rutile TiO2 codoped with 1 La_Ti and 1 Sb_Ti per 16 f.u., lowest-energy configuration found, relaxed to zero stress, space group P1, parent rutile axes with a ≤ b | r2SCAN+rVV10 (remark: not checked against measurements; the rutile cell is partly reconstructed; the rutile cell can't hold a distortion that may lower it) | lattice constant a 4.630 Å | b-axis length 4.632 Å | c-axis length 3.029 Å | cell volume per formula unit 32.48 Å³ | largest absolute difference between a cell angle and 90° 0.4 degrees
SiH4 adsorbed on Si-terminated TaSi2(10-12) precovered with 7.9 CH3O per nm², 1.53 nm² cell | rev-vdW-DF2 (remark: this method missed its lab check on clean surfaces; the surface itself rearranges; the layer rearranges into a lower form than its reference; an adsorbed state may be short-lived; it may split as it lands; the layer has a lower arrangement that the search missed; the search may have missed a lower arrangement of the layer; may include a further rebuilding of the surface; the clean surface was searched harder than the layer; it binds differently on the clean surface) | ΔE_ads relative to the clean surface (positive = weaker adsorption) 0.61 eV
initially clean Si(100)-p(2×2) with buckled dimers after adsorption of 10.2 N atoms per nm², reaction N(g) → N(surface), 1.18 nm² supercell | HSE06//r2SCAN+rVV10 (remark: r2SCAN+rVV10 missed its lab check on metals; a rebuilt layer, which a real surface needn't reach) | integral reaction energy at this coverage, averaged from zero coverage -6.27 eV
ZrC in Fm-3m, cubic, cobalt impurity atoms dissolved, chemical potentials bounded by the elemental phases or spontaneous vacancy formation, competing compounds not considered | RPBE on r2SCAN geometries (remark: the same calculation in r2SCAN missed its lab check; this route is in doubt) | equilibrium activation energy Q for diffusion via Zr vacancies in the Zr-rich limit, measured from its lowest-energy site 9.37 eV | Q (V_Zr mechanism, equilibrium, C-rich, from the most stable site) 7.48 eV
α-cristobalite SiO2(101) with 4.9 single silanols per nm², surface O atom (bonded to H and Si, and to Al of the adsorbate; level with the adsorbate-free surface's top heavy atom) beside intact adsorbed Al(OEt)3, coverage 0.61 per nm² | r2SCAN+rVV10 | interatomic distance between bonded O and H atoms 0.98 Å | interatomic distance between bonded O and Si atoms 1.68 Å | bond length between surface O and adsorbate Al 1.92 Å
single tantalum atom on the (0001) face of zinc | r2SCAN+rVV10 | nearest-neighbour distance to Zn at the saddle point for the most facile hop 2.58 Å | adatom height at the transition state of the easiest hop, relative to the clean surface's outermost atom 1.92 Å | q_Bader(TS), lowest-barrier hop 0.36 e | abs(ms) of the adatom from Hirshfeld partitioning, saddle point of the lowest-barrier hop 1.96 μB
TiC in Fm-3m, cubic, cleavage along the (210) plane, cleavage across an interplanar gap of 0.97 Å, exposing Ti and C atoms on each side | RPBE on rescaled r2SCAN geometries (remark: not checked against measurements) | unrelaxed work of separation (both surfaces combined) 5.74 J/m^2 | critical stress σc for rigid cleavage, estimated at the r²SCAN peak-stress opening 39.2 GPa
clean (111) surface of palladium, Si atom (in H6NSi3; bonded to 2 H and N, and to 3 Pd of the surface; one of 3 alike) of reacted trisilylamine (split into H6NSi3 (on Pd) and 3 × H (on Pd)), θ = 0.95 nm⁻² | PBEsol ΔSCF on r2SCAN+rVV10 geometries (remark: not checked against measurements; other products may be lower) | ΔBE(Si 2p3/2) vs. Si bonded to 3 H and N in SiH3(NSi2H6)(g) (adsorbate-free surface work function added) -1.52 eV
Ru in P63/mmc, dissolved Y | PBEsol on r2SCAN geometries (remark: the same calculation in r2SCAN missed its lab check on differences between solutes) | Q_vac (equilibrium, from the most stable site) 4.53 eV
m-HfO2, pair made of Lu on the Hf site and S on the O site, net charge -1, at the O lattice position having 3 Hf atoms 2.04 to 2.14 Å away | r2SCAN | net Bader charge of one oxygen atom located 2.2 Å from the center of the defect, for the lower-valued of 2 kinds of site there -1.37 e | q_Bader(O) for one atom 2.2 Å from the defect center (higher of 2 distinct values at this distance) -1.31 e | Bader effective charge of an individual O atom at a distance of 2.3 Å from the defect center -1.35 e | Bader effective charge of an individual O atom at a distance of 2.6 Å from the defect center -1.31 e | Bader effective charge of an individual Hf atom at a distance of 2.7 Å from the defect center 2.55 e | Bader effective charge of an individual Hf atom at a distance of 2.8 Å from the defect center 2.54 e
RuO2 in P4_2/mnm, tetragonal, interstitial Ar atom, in a 1 bar argon atmosphere, barring compound formation | RPBE on rescaled r2SCAN geometries (remark: not checked against measurements; run without spin, though r2SCAN would give the crystal moments; the small cell strains the interstitial, raising its energy) | log10 of the argon solubility (atoms per host atom) at 100 °C -120.5 | log10 of the argon solubility (atoms per host atom) at 400 °C -69.9 | log10 of the argon solubility (atoms per host atom) at 800 °C -46.4
H3PO4-promoted aqueous hydrolysis of the Si–H bond in a Si(SiH3)(OH)2-H cluster representing silicon, extra explicit waters: 3, etchant: 1 M, mechanism: associative | ωB97M-V/SMD//B3LYP-D4 (remark: this method missed its lab check; the change with temperature is unreliable) | ΔG‡(80 °C, largest rise from reactants or any earlier minimum) 105.1 kJ mol⁻¹ | log10 of the Eyring rate constant per bond (s⁻¹) at 80 °C and 1 M etchant -2.7 | ΔG‡(160 °C, largest rise from reactants or any earlier minimum) 120.7 kJ mol⁻¹ | log10 of the Eyring rate constant per bond (s⁻¹) at 160 °C and 1 M etchant -1.6
NiCl2(10-14) with an extra NiCl2 formula unit, reaction Ni* + 2 Cl* + 2 NMe3(g) → NiCl2(NMe3)2(g) at the added Ni atom (originally bonded to 4 Cl), 1.44 nm² supercell | r2SCAN+rVV10 (remark: not checked against measurements) | net reaction energy per atom removed -1.24 eV
dissociative attachment process e + In(SiCl3)Cl2 → Cl + In(SiCl3)Cl⁻ in the gas phase | CCSD(T)//ωB97X-D3(BJ) (remark: not checked against measurements) | 0 K thermochemical limit for the reaction 0.52 eV
rutile (TiO2), Ag on the Ti site, charge -3, atom: O with 2 Ti at 1.82 to 1.85 Å and 1 Ag at 2.27 Å, 2.3 Å from the defect | HSE06 ΔSCF on r2SCAN geometries (remark: such values missed their lab check) | O 1s core-level shift relative to the perfect crystal -0.43 eV
gas-phase reaction Hf(CH3O)(MeCp)2(CH3) + cyclo[CH2SiH2CH2SiH2] → Hf(CH2SiH2CH2SiH2OCH3)(MeCp)2(CH3), second reactant: a molecular model of a carbosilane ring of two Si; surface modeled: a low-k organosilicate | transition-state theory with Eckart tunneling on PW6B95-D3(BJ)//ωB97X-D3(BJ) (remark: not checked against measurements; part of the path wasn't followed, so the barrier may be higher) | log10(k∞/cm³ molecule⁻¹ s⁻¹) at 100 °C -26.6 | log10(k∞/cm³ molecule⁻¹ s⁻¹) at 200 °C -24.7 | log10(k∞/cm³ molecule⁻¹ s⁻¹) at 300 °C -23.4 | log10(k∞/cm³ molecule⁻¹ s⁻¹) at 400 °C -22.5
near-interfacial interstitial C in a stack of nitrided SiO2 on the polar faces of 4H-SiC, 5.6 Å into the amorphous SiO2 from interface 1, the Si face, (0001), of 4H-SiC against nitrided SiO2, bonded to 1 O + 1 Si at charge +2, bonded to 1 O + 2 Si at charge -1, Fermi level at the VBM of 4H-SiC, against graphite | HSE06 (remark: one site in one model; includes a wider rearrangement of the stack; not checked against measurements) | ΔEf, charge state +1 4.50 eV | ΔEf, charge state 0 4.33 eV | ΔEf, charge state -1 7.51 eV
pristine (110) surface of rutile SnO2, ordered monolayer of the carboxylic acid C7H5F9O2 (R-COOH → RCOO* + H*, R = 1H,1H,2H,2H-perfluorohexyl, H* on a surface anion), packing density 1.86 molecules/nm², 2 per supercell | r2SCAN+rVV10 on rev-vdW-DF2 geometries (remark: not checked against measurements; sensitive to the slab's thickness) | per-molecule reaction energy ΔEr (from the uncoated surface and gaseous reactant, ΔEr < 0 favorable) -3.53 eV
non-crystalline In–Ga–Zn oxide with [In]:[Ga]:[Zn] = 2:3:1, O atom (neighbours Ga at 1.83 Å (which has 4 O), Ga at 1.86 Å (4 O), Ga at 1.92 Å (5 O)), quenched sample no. 8, free of defects, convolved with a 1 eV broadening function, energies calibrated on the observed peak of ZnO | LAK with a full core hole on r2SCAN geometries (remark: not checked against measurements; a learned potential made the glass) | oxygen K-edge photoabsorption cross section at peak 1 of 2 1.18 Mb | oxygen K-edge photoabsorption cross section at peak 2 of 2 0.51 Mb
GaAs in F-43m, cubic, Ni in an interstitial site at the As core of the sessile vacancy-type Frank partial, b = 1/3⟨111⟩, line direction ⟨110⟩, stacking fault on (111), lowest-energy core structure found, one defect per 16.0 Å of dislocation line | r2SCAN (remark: not checked against measurements; includes the potential of a charged line, which depends on the cell) | (+2/+1) transition level above the bulk valence band maximum for the defect at the dislocation core 0.25 eV | (+1/0) transition level above the bulk valence band maximum for the defect at the dislocation core 0.52 eV | (0/-2) transition level above the bulk valence band maximum for the defect at the dislocation core 0.77 eV
ordered Hf0.5Zr0.5O2 in Pc, monoclinic, pair made of N on the O site and Y on the Zr site, polar orthorhombic phase, Hf and Zr in alternate (001) planes, charge 0, on the O site with 2 Hf at 2.04 to 2.13 Å and 1 Zr at 2.17 Å, atom: Hf with 6 O at 2.05 to 2.21 Å and 1 N at 2.14 Å, 2.1 Å from the defect | r2SCAN ΔSCF (remark: such values missed their lab check, which had only other elements; the frozen core may make Hf's shifts 10 to 20% too large) | Hf 4f core-level shift relative to the perfect crystal -0.34 eV | initial-state term of ΔEB(Hf 4f) (defective minus perfect crystal) -0.30 eV | core-hole screening component of the hafnium 4f XPS chemical shift vs. the defect-free crystal -0.04 eV
hydroxylated β-Ga2O3(010) with 5.8 terminal and 5.8 bridging OH/nm², reaction O-H* + SnCl4 → O-SnCl3* + HCl (first ligand exchange), 1.37 nm² supercell | RPBE//r2SCAN+rVV10 (remark: r2SCAN+rVV10 missed its lab check on barriers; the path ends above the lowest product, and the step's own rise may be far lower) | overall energy barrier including desorption (largest rise from any state to a later one) 1.30 eV
AlTi2N in P6_3/mmc, hexagonal, Ca diffusion via vacancies, substituting for Al, as a complex with a vacant Al site | PBEsol on r2SCAN geometries (remark: not checked against measurements) | solute–vacancy binding energy (positive = attractive) 0.20 eV
a Ge dangling bond (backed by two Ge and one O) near the interface of HfO2 on Ge(001), 0.4 Å into the Ge from interface 2, the lower (001) face of Ge against HfO2, total charge +1, reaction: Ge-H → bare Ge + H in a nearby bond | r2SCAN (remark: one path at one site in one model; a carrier stays in the bands, so the reacting atoms have another charge; not checked against measurements) | reaction energy 1.14 eV